Calculated properties

We ran DFT-r2SCAN on BaGeO2 (P-1) and found that its net magnetic moment μ is 0.00 μB/atom.